Computed values

crystal & space group & system & theory & remark & result \\
\hline
Ba3Be3As2PH3 & R3 & (10-10)-plane biaxial strain: +2.4% & HSE06 & - & calculated direct gap Eg,dir 2.630 eV; average in-plane stress (σxx + σyy)/2 (tensile > 0) 2.808 GPa \\
C8H7ClO2Ru & P-1 & at 4 GPa & PBEsol0 & - & calculated energy gap 4.59 eV \\
KInMo2O8 & P-3m1 & - & r2SCAN & doubtful & hole conductivity effective mass (directional harmonic mean) 2.847 m_0 \\
SrGaSiH & P3m1 & (10-10)-plane biaxial strain: +2.4% & PBE0 & - & calculated direct gap Eg,dir 2.253 eV; strain energy per atom 7.307 meV per atom; average in-plane stress (σxx + σyy)/2 (tensile > 0) 2.583 GPa \\
K2S3 & Cmc21 & +2.4% uniaxial strain along [100], other dimensions held & GW (G0W0 from r2SCAN) & - & calculated direct gap Eg,dir 3.297 eV \\
CaSn2 & R-3m & - & SCAN & - & D(E) averaged from about 0.2 eV below to about 0.2 eV above EF 0.182 states/eV per atom; mean Fermi speed 4.751 10⁵ m/s \\
GeTe5 & Cmcm & - & HSE06 & doubtful & D(E) averaged from about 0.4 eV below to about 0.4 eV above EF 0.369 states/eV per atom \\
K3CeSb2S8 & P21/c & - & PBEsol+SOC & - & magnetic moment per atom 0.07 μ_B/atom \\